Crystal  System  Method  Remark  Energy change from the stoichiometric interface (relative to N2 at 0 K, uncorrected) [eV per N added]
a shorted capacitor of wurtzite Al0.67Sc0.33N (0001) between Mo(110) electrodes  8 cation planes thick, ordered alloy with zigzag chains of the rarer cation, bcc Mo strained to fit the film, abrupt single-domain model, with 1/3 N added for each outermost cation at its top interface, polarized away from the top interface  PBEsol with a finer k-mesh on r²SCAN+rVV10 geometries  not checked against measurements; an electrode reconstructed; includes any change in the interface's reconstruction  -1.13